## rhombohedral ScAlO3 (scandium orthoaluminate) in No. 160
HSEsol results
net spin moment: 0.00 μB per atom

## (2 1 1) cubic AgO3W surface in No. 221
r²SCAN results
remark: perhaps lowered by a distortion
surface energy γ: 1.01 J m-2